Computed values

crystal  case  theory  remark  εa, dopant-induced strain along a with the cell relaxed [%]  εb, dopant-induced strain along b with the cell relaxed [%]  c-axis strain εc for an unconstrained cell [%]  doping-induced linear strain coefficient β (ε = βN) [Å3]  theoretical strain-only band gap change ΔEg on doping [eV]
MgZnO2 in space group Pmc2₁ doped to 2.6×10²¹ cm⁻³ with F on the O sublattice (6.25% of sites)  ordered alloy, periodic array of neutral dopants, site beside 2 Mg and 2 Zn, at the undoped r2SCAN lattice, site symmetry m  r²SCAN  not checked against measurements; another form is close in energy, and other methods may prefer it  0.540  0.704  0.807  2.58  -0.069